1. In₄TeSeS₂ (P1): PBEsol0 calculated band gap 2.00 eV
2. C5H5Br5 (P21/c): LDA calculated min. direct gap 3.421 eV